formula & system & functional & remark & energetically favoured charge state with E_F at the top of the GaAs valence band [e] & thermodynamically stable charge state at E_F = E_CBM in GaAs [e] \\
\hline
Ga vacancy near the Al2O3/Ga-terminated GaAs(001) interface & 9.0 Å into the GaAs from interface 2, the lower cation-terminated (001) face of GaAs against Al2O3, at a site bonded to 4 As & r2SCAN & one site in one model; shallow levels aren't counted; the defect moves or rebonds away from this site & 1 & -3 \\